* amorphous InGaZnO4 generated with a cooling rate of 3 K/ps, O atom (bonded to 1 Ga and 2 Zn; 3.32 Å from the defect) at an O vacancy (charge 0; the missing O was bonded to 2 In and 1 Ga; nearest metals Ga at 1.5 Å, In at 1.8 Å, In at 2.4 Å, Zn at 3.2 Å and Zn at 3.2 Å): r²SCAN (remark: such values missed their lab check; a learned potential made the glass) C_Q (e²qQ/h) of ¹⁷O 3.67 MHz, EFG tensor asymmetry 0.17